Computed values

Formula & Space group & System & Method & Remark & Effective mass of electrons [m₀] \\
\hline
As2MgSi & Pna2_1, no. 33 & - & GLLB-SC & - & 0.41 \\
Cs3BiSbCl9 & P3m1 & - & GGA-PBE & - & 1.07 \\
MoO6Te & P4/mbm, no. 127 & under an applied pressure of 20 GPa & DFT-LDA & doubtful & 0.15 \\
LaO7ScSi2 & C2, no. 5 & under an applied pressure of 4 GPa & GGA-PBEsol & - & 2.00 \\
O2PbSn & Cmc2_1, no. 36 & - & DFT-LDA & - & 0.25 \\
MoO5Zr & Pm, no. 6 & +2% (010) biaxial strain, out-of-plane dimension fixed & GGA-PBEsol & doubtful & 0.72 \\
AlAsInP & Pmm2, no. 25 & sheared by +5.4% between the [100] and [010] axes & GGA-PBEsol & - & 0.10 \\
Cd2Zn6SeS5Te2 & Cmm2 & -1% biaxial strain in the (001) plane & GGA-PBE & - & 0.11 \\
AlBiO3 & R3m, no. 160 & under an applied pressure of 5 GPa & GGA-PBEsol & - & 0.28 \\
Sn7MgO8 & R3m & - & rSCAN & - & 0.90 \\
MgCd3S2Se2 & Cm & - & GGA-PBEsol & - & 0.12 \\
AlGaInP3 & P3m1, no. 156 & - & WC & - & 0.10 \\